a stack of monoclinic HfO2(001) between Ti3AlC(001) electrodes, interface 1 | DFT (PBEsol) (remark: one small model of the interface; the same calculation in HSE06 failed its lab check) | electron barrier from the Fermi level to the oxide's CBM 0.41 eV